formula	case	method	remark	excess stress per surface in the direction of the 7.22 Å cell edge (positive values tensile) [N/m]	half the slab's total excess 2D stress perpendicular to the 7.22 Å lattice vector (tensile positive) [N/m]	unsigned excess shear stress τ per film face along the cell's 7.22 Å side [N/m]
unsupported c-ZrO2(111) film (P-43m, 5 cation layers)	adsorbate density 1 HF/45 Å² on each face	r²SCAN+rVV10	not checked against measurements; the film left that phase as it relaxed, and what it became depends on the search	2.49	2.01	0.05